First-principles data

Zr4PdLi [P4/mmm] was studied in PET-OMat-S (machine-learned potential), where its elastic constant C44 equals 49.79 GPa, its Poisson's ratio (Hill average) equals 0.276, its longitudinal speed of sound in a polycrystal equals 4.137 km/s, its transverse speed of sound in a polycrystal equals 2.302 km/s and its elastic Debye temperature equals 277.6 K.
CuZnSrGe2 [I-4m2] was studied in PET-OMAD-S (machine-learned potential), where its elastic constant C44 equals 30.24 GPa, its Poisson's ratio (Hill average) equals 0.283, its longitudinal speed of sound in a polycrystal equals 4.231 km/s, its transverse speed of sound in a polycrystal equals 2.326 km/s and its elastic Debye temperature equals 290.8 K.
Within vdW-DF3-opt2, Cd2AuHf [F-43m] is found to have an elastic constant C44 of 60.32 GPa and a Poisson's ratio (Hill average) of 0.387.
Within EAM (force field), CuPt2Zr [I4/mmm] (remark: doubtful: it relaxed to a cell whose proportions differ from the given one's by over 8%) is found to have an elastic constant C44 of 43.55 GPa, a Poisson's ratio (Hill average) of 0.410, a longitudinal speed of sound in a polycrystal of 3.786 km/s, a transverse speed of sound in a polycrystal of 1.479 km/s and an elastic Debye temperature of 198.9 K.
FeBa2O2F2 [I4/mmm] was studied in hybrid DFT (HSE06), where its elastic constant C44 equals 35.71 GPa, its largest spin moment on one atom equals 3.605 μB, its Poisson's ratio (Hill average) equals 0.307, its longitudinal speed of sound in a polycrystal equals 4.968 km/s, its transverse speed of sound in a polycrystal equals 2.624 km/s and its elastic Debye temperature equals 337.7 K.
Within MACE-MPA-0 (machine-learned potential), HInS2 [R3m] is found to have an elastic constant C44 of 5.02 GPa, a Poisson's ratio (Hill average) of 0.377, a longitudinal speed of sound in a polycrystal of 3.575 km/s, a transverse speed of sound in a polycrystal of 1.588 km/s and an elastic Debye temperature of 190.8 K.
Within PET-OMat-S (machine-learned potential), AuRb2Br [R3m] is found to have an elastic constant C44 of 6.70 GPa, a Poisson's ratio (Hill average) of 0.274, a longitudinal speed of sound in a polycrystal of 2.020 km/s, a transverse speed of sound in a polycrystal of 1.127 km/s and an elastic Debye temperature of 105.6 K.
RhRuZrMg [F-43m] was studied in hybrid DFT (HSE06), where its elastic constant C44 equals 72.54 GPa, its Poisson's ratio (Hill average) equals 0.296, its longitudinal speed of sound in a polycrystal equals 5.697 km/s, its transverse speed of sound in a polycrystal equals 3.065 km/s and its elastic Debye temperature equals 405.0 K.
Within rVV10, ZrTeH2 [R-3m] is found to have an elastic constant C44 of 8.77 GPa and a Poisson's ratio (Hill average) of 0.279.
Within MACE-MPA-0+D3(BJ) (machine-learned potential), LiThNSe [R-3m] is found to have an elastic constant C44 of 46.02 GPa, a Poisson's ratio (Hill average) of 0.281, a longitudinal speed of sound in a polycrystal of 4.562 km/s, a transverse speed of sound in a polycrystal of 2.520 km/s and an elastic Debye temperature of 314.6 K.
Within hybrid DFT (HSE06), Zn2AgSc [F-43m] is found to have an elastic constant C44 of 52.30 GPa, a Poisson's ratio (Hill average) of 0.344, a longitudinal speed of sound in a polycrystal of 4.271 km/s, a transverse speed of sound in a polycrystal of 2.086 km/s and an elastic Debye temperature of 271.1 K.
Hg4SSeTe2 [P3m1] was studied in DFT-PBEsol, where its elastic constant C44 equals 11.41 GPa, its Poisson's ratio (Hill average) equals 0.369, its longitudinal speed of sound in a polycrystal equals 2.846 km/s, its transverse speed of sound in a polycrystal equals 1.296 km/s and its elastic Debye temperature equals 138.9 K.
Within MACE-MPA-0 (machine-learned potential), Ba2Zn2SiIn [P-6m2] is found to have an elastic constant C44 of 17.58 GPa, a Poisson's ratio (Hill average) of 0.287, a longitudinal speed of sound in a polycrystal of 3.339 km/s, a transverse speed of sound in a polycrystal of 1.825 km/s and an elastic Debye temperature of 193.5 K.
Within DFT-PBEsol, TaAsO5 [P4/nmm] is found to have an elastic constant C44 of 52.39 GPa, a highest zone-centre vibration of the computed cell of 984.6 cm⁻¹, a Poisson's ratio (Hill average) of 0.296, a longitudinal speed of sound in a polycrystal of 6.003 km/s, a transverse speed of sound in a polycrystal of 3.232 km/s and an elastic Debye temperature of 459.6 K.
ilmenite SnMgO3 was studied in DFT-PBEsol, where its elastic constant C44 equals 72.21 GPa, its highest zone-centre vibration of the computed cell equals 615.4 cm⁻¹, its Poisson's ratio (Hill average) equals 0.280, its longitudinal speed of sound in a polycrystal equals 6.782 km/s, its transverse speed of sound in a polycrystal equals 3.751 km/s and its elastic Debye temperature equals 553.7 K.
Within rigid-ion Morse (force field), NiCr2SnO6 [R3] is found to have an elastic constant C44 of 103.5 GPa, a Poisson's ratio (Hill average) of 0.290, a longitudinal speed of sound in a polycrystal of 7.527 km/s, a transverse speed of sound in a polycrystal of 4.093 km/s and an elastic Debye temperature of 621.2 K.
SnMgBaSe4 [P4/nbm] was studied in PET-OMAD-S+D3(BJ) (machine-learned potential), where its elastic constant C44 equals 8.24 GPa, its Poisson's ratio (Hill average) equals 0.282, its longitudinal speed of sound in a polycrystal equals 2.990 km/s, its transverse speed of sound in a polycrystal equals 1.648 km/s and its elastic Debye temperature equals 179.0 K.
PtCsO6I [P312] was studied in MACE-MPA-0 (machine-learned potential), where its elastic constant C44 equals 3.75 GPa, its Poisson's ratio (Hill average) equals 0.308, its longitudinal speed of sound in a polycrystal equals 2.957 km/s, its transverse speed of sound in a polycrystal equals 1.556 km/s and its elastic Debye temperature equals 194.0 K.
Within PET-MAD-S 1.6 (machine-learned potential), In5RuY [P4/mmm] is found to have an elastic constant C44 of 45.24 GPa, a Poisson's ratio (Hill average) of 0.266, a longitudinal speed of sound in a polycrystal of 3.961 km/s, a transverse speed of sound in a polycrystal of 2.238 km/s and an elastic Debye temperature of 261.1 K.
RuCo4Al5 [P4/mmm] was studied in MACE-MPA-0 (machine-learned potential), where its elastic constant C44 equals 130.7 GPa, its Poisson's ratio (Hill average) equals 0.247, its longitudinal speed of sound in a polycrystal equals 7.205 km/s, its transverse speed of sound in a polycrystal equals 4.177 km/s and its elastic Debye temperature equals 602.3 K.
Ge3Si5C8 [P3m1] was studied in PET-MAD-S 1.6 (machine-learned potential), where its elastic constant C44 equals 146.0 GPa, its Poisson's ratio (Hill average) equals 0.170, its Vickers hardness (empirical estimate) equals 25.39 GPa, its longitudinal speed of sound in a polycrystal equals 9.907 km/s, its transverse speed of sound in a polycrystal equals 6.245 km/s and its elastic Debye temperature equals 921.8 K.
Within PET-MAD-S 1.6 (machine-learned potential), CdPb4S5 [R-3m] is found to have an elastic constant C44 of 32.84 GPa, a Poisson's ratio (Hill average) of 0.331, a longitudinal speed of sound in a polycrystal of 3.535 km/s, a transverse speed of sound in a polycrystal of 1.778 km/s and an elastic Debye temperature of 202.1 K.
AlIrRuMg [F-43m] was studied in hybrid DFT (HSE06), where its elastic constant C44 equals 107.7 GPa, its Poisson's ratio (Hill average) equals 0.277, its longitudinal speed of sound in a polycrystal equals 5.626 km/s, its transverse speed of sound in a polycrystal equals 3.125 km/s and its elastic Debye temperature equals 431.6 K.
Within SOGGA, ZnAuLaCa [F-43m] is found to have an elastic constant C44 of 30.30 GPa, a Poisson's ratio (Hill average) of 0.312, a longitudinal speed of sound in a polycrystal of 3.512 km/s, a transverse speed of sound in a polycrystal of 1.837 km/s and an elastic Debye temperature of 212.0 K.
Within DFT-PBEsol, SnCdCuAgS4 [I-4] is found to have an elastic constant C44 of 28.29 GPa, a Poisson's ratio (Hill average) of 0.365, a longitudinal speed of sound in a polycrystal of 4.380 km/s, a transverse speed of sound in a polycrystal of 2.017 km/s and an elastic Debye temperature of 240.8 K.
CuAlSn2O6 [R3] was studied in DFT-PBEsol, where its elastic constant C44 equals 61.99 GPa, its Poisson's ratio (Hill average) equals 0.311, its longitudinal speed of sound in a polycrystal equals 6.436 km/s, its transverse speed of sound in a polycrystal equals 3.370 km/s and its elastic Debye temperature equals 506.0 K.
In2NAs [P-4m2] was studied in PET-OMAD-S (machine-learned potential), where its elastic constant C44 equals 35.35 GPa, its Poisson's ratio (Hill average) equals 0.354, its Vickers hardness (empirical estimate) equals 4.101 GPa, its longitudinal speed of sound in a polycrystal equals 4.375 km/s, its transverse speed of sound in a polycrystal equals 2.080 km/s and its elastic Debye temperature equals 252.2 K.
Within SevenNet-l3i5 (machine-learned potential), TiGe2O6 [P-31m] is found to have an elastic constant C44 of 140.7 GPa, a Poisson's ratio (Hill average) of 0.262, a longitudinal speed of sound in a polycrystal of 8.323 km/s, a transverse speed of sound in a polycrystal of 4.727 km/s and an elastic Debye temperature of 728.6 K.
Cd4S2SeTe [R3m] was studied in DFT-PBEsol, where its elastic constant C44 equals 13.02 GPa, its Poisson's ratio (Hill average) equals 0.365, its longitudinal speed of sound in a polycrystal equals 3.666 km/s, its transverse speed of sound in a polycrystal equals 1.688 km/s and its elastic Debye temperature equals 187.0 K.
W2Nb2CN3 [P3m1] was studied in PET-MAD-S 1.6 (machine-learned potential), where its elastic constant C44 equals 218.3 GPa, its Poisson's ratio (Hill average) equals 0.209, its longitudinal speed of sound in a polycrystal equals 6.697 km/s, its transverse speed of sound in a polycrystal equals 4.061 km/s and its elastic Debye temperature equals 607.8 K.
Within PET-MAD-S 1.6 (machine-learned potential), SrInGa [P3m1] (remark: doubtful: it relaxed to a cell whose proportions differ from the given one's by over 8%) is found to have an elastic constant C44 of 25.78 GPa, a Poisson's ratio (Hill average) of 0.192, a longitudinal speed of sound in a polycrystal of 3.920 km/s, a transverse speed of sound in a polycrystal of 2.422 km/s and an elastic Debye temperature of 259.8 K.
Cd3BeSeTe3 [R3m] was studied in SevenNet-0 (machine-learned potential), where its elastic constant C44 equals 9.21 GPa, its Poisson's ratio (Hill average) equals 0.406, its longitudinal speed of sound in a polycrystal equals 3.069 km/s, its transverse speed of sound in a polycrystal equals 1.221 km/s and its elastic Debye temperature equals 130.9 K.